Computed values

compound & system & method & remark & activation energy E$_{a}$ with respect to the adsorbed reactant state [eV] & transition state energy E$_{TS}$ referenced to the free reactants [eV] & reverse barrier height [eV] \\
\hline
α-quartz SiO$_{2}$(10$\bar{1}$0) with 7.6 vicinal silanols per nm² & etch step (*O)2SiF2 + HCl(g) → (*O)SiClF2 + *OH (HCl breaking the Si-O back bond; once the site has reacted with 1 HF), 1.31 nm² cell & HSE06-D3(BJ)//r2SCAN+rVV10 with a CCSD(T) cluster correction & r2SCAN+rVV10 missed its lab check on barriers & 1.73 & 1.36 & 0.91 \\